monoclinic RbPBr6 (C2/m, #12), biaxially strained by +1.5% in the (001) plane / PBEsol / strain-induced change in total energy 0.337 meV per atom / average in-plane stress (tensile positive) 0.132 GPa
W3MoSe8 (P-6m2), -1.2% biaxial strain in the (0001) plane / GFN1-xTB (tight binding) (remark: doubtful: it relaxed to a cell whose proportions differ from the given one's by over 8%) / strain-induced change in total energy 3.304 meV per atom / average in-plane stress (tensile positive) -2.365 GPa
tetragonal ZrWCoSi2 (I-4m2, #119), biaxially strained by -3% in the (110) plane / HSE06 (remark: doubtful) / strain-induced change in total energy 36.90 meV per atom / average in-plane stress (tensile positive) -13.67 GPa
double perovskite Sr2AlTaO6, (110) plane strained biaxially by +3%, remaining dimensions unchanged / PET-OMat-S+D3(BJ) (machine-learned potential) / strain-induced change in total energy 26.49 meV per atom / average in-plane stress (tensile positive) 11.03 GPa
beta-Ga2O3, uniaxial strain ε = -1.6% along [100] / PET-MAD-S 1.6 (machine-learned potential) / strain-induced change in total energy 1.450 meV per atom / uniaxial stress (+ tensile, − compressive) -2.736 GPa
tetragonal B2AsN (P-4m2, #115), biaxially strained by +1.5% in the (001) plane / PBEsol / strain-induced change in total energy 5.264 meV per atom / average in-plane stress (tensile positive) 6.286 GPa
InAl6N7 (R3m), +0.5% uniaxial strain along [0001] / r²SCAN+D3(BJ) / strain-induced change in total energy 0.362 meV per atom / uniaxial stress (+ tensile, − compressive) 2.111 GPa
orthorhombic K2AgSb (Cmcm, #63), uniaxial strain ε = -0.75% along [100] / r²SCAN+SOC / strain-induced change in total energy 0.231 meV per atom / uniaxial stress (+ tensile, − compressive) -0.289 GPa
cubic BaSi2, uniaxial strain ε = +1.5% along [001] / PBEsol / strain-induced change in total energy 1.065 meV per atom / uniaxial stress (+ tensile, − compressive) 0.909 GPa
2H-WSe2, biaxially strained by +1.5% in the (0001) plane / GFN1-xTB (tight binding) / strain-induced change in total energy 5.228 meV per atom / average in-plane stress (tensile positive) 2.893 GPa
rutile SnO2, biaxially strained by -1.2% in the (100) plane / rigid-ion Morse (force field) / strain-induced change in total energy 3.562 meV per atom / average in-plane stress (tensile positive) -4.011 GPa
rhombohedral ordered In0.75Ga0.25Se (R3m, #160), +1.6% [11-20] uniaxial strain, lateral dimensions fixed / MACE-MPA-0+D3(BJ) (machine-learned potential) / strain-induced change in total energy 1.570 meV per atom / uniaxial stress (+ tensile, − compressive) 1.067 GPa
tetragonal ordered Cd0.4Zn0.6Te (I-4m2, #119), under +2.4% shear between [100] and [001] / r²SCAN+SOC / strain-induced change in total energy 1.438 meV per atom / shear component of the stress tensor 0.616 GPa
α-CaF2, -2.25% [111] uniaxial strain, lateral dimensions fixed / r2SCAN / strain-induced change in total energy 3.800 meV per atom / uniaxial stress (+ tensile, − compressive) -3.373 GPa
trigonal AlSiCN (P3m1, #156), biaxially strained by +1.2% in the (0001) plane / PBEsol / strain-induced change in total energy 4.731 meV per atom / average in-plane stress (tensile positive) 6.034 GPa
tetragonal La2PdZnAs2O2 (P-4m2, #115), uniaxial strain ε = -0.8% along [100] / MACE-MPA-0 (machine-learned potential) / strain-induced change in total energy 0.378 meV per atom / uniaxial stress (+ tensile, − compressive) -0.809 GPa
cubic PoO2 (Fm-3m, #225), biaxially strained by +2% in the (001) plane / PET-MAD-S 1.6+D3(BJ) (machine-learned potential) / strain-induced change in total energy 12.07 meV per atom / average in-plane stress (tensile positive) 7.129 GPa
tetragonal Al3PAs2 (I-4m2, #119), biaxially strained by +0.8% in the (110) plane / GFN1-xTB (tight binding) / strain-induced change in total energy 0.727 meV per atom / average in-plane stress (tensile positive) 0.665 GPa
orthorhombic AlBN2 (Pmc21, #26), biaxially strained by -2.4% in the (100) plane / PBEsol / strain-induced change in total energy 19.98 meV per atom / average in-plane stress (tensile positive) -16.74 GPa
cubic Sr2Si (Fm-3m, #225), biaxially strained by -0.8% in the (001) plane / r2SCAN / strain-induced change in total energy 1.277 meV per atom / average in-plane stress (tensile positive) -0.638 GPa
hexagonal NaAlAsH (P63mc, #186), +2% [11-20] uniaxial strain, lateral dimensions fixed / WC / strain-induced change in total energy 2.031 meV per atom / uniaxial stress (+ tensile, − compressive) 1.874 GPa
monoclinic LaHS2 (P21/m, #11), uniaxial strain ε = -2% along [100] / r2SCAN / strain-induced change in total energy 1.790 meV per atom / uniaxial stress (+ tensile, − compressive) -1.264 GPa
tetragonal SiS2 (I-42d), +2.25% uniaxial strain along [110] / AM05 / strain-induced change in total energy 0.891 meV per atom / uniaxial stress (+ tensile, − compressive) 0.573 GPa
orthorhombic InTaO4 (Cmmm, #65), uniaxial strain ε = +1% along [100] / r2SCAN / strain-induced change in total energy 1.532 meV per atom / uniaxial stress (+ tensile, − compressive) 4.306 GPa
monoclinic Zn2HgSe2Te (Cm, #8), under +1.5% shear between [100] and [010] / PET-MAD-S 1.6 (machine-learned potential) / strain-induced change in total energy 0.451 meV per atom / shear component of the stress tensor 0.341 GPa
monoclinic Rb2HOBr (P21/m, #11), +1% [001] uniaxial strain, lateral dimensions fixed / r2SCAN / strain-induced change in total energy 0.252 meV per atom / uniaxial stress (+ tensile, − compressive) 0.304 GPa
α-AgGaO2 (R-3m), +2.25% shear strain between [1-100] and [11-20] / PBEsol / strain-induced change in total energy 1.460 meV per atom / shear component of the stress tensor 1.743 GPa
NaBiHf2O6 (Imm2), -1% uniaxial strain along [001] / MACE-MPA-0 (machine-learned potential) / strain-induced change in total energy 0.694 meV per atom / uniaxial stress (+ tensile, − compressive) -1.641 GPa
rhombohedral ordered ZnS0.6Se0.2Te0.2 (R3m, #160), (10-10) plane strained biaxially by +3%, remaining dimensions unchanged / PBEsol / strain-induced change in total energy 17.99 meV per atom / average in-plane stress (tensile positive) 4.167 GPa
fluorite-type PtAl2 (Fm-3m, #225), +2.4% [111] uniaxial strain, lateral dimensions fixed / SevenNet-l3i5 (machine-learned potential) / strain-induced change in total energy 4.555 meV per atom / uniaxial stress (+ tensile, − compressive) 3.392 GPa
rhombohedral In7P2As3Sb2 (R3m, #160), uniaxial strain ε = -0.75% along [1-100] / r2SCAN / strain-induced change in total energy 0.259 meV per atom / uniaxial stress (+ tensile, − compressive) -0.459 GPa
Cu2GaAlSe4 (I-4), +5.4% shear strain between [110] and [001] / PBEsol / strain-induced change in total energy 8.034 meV per atom / shear component of the stress tensor 2.224 GPa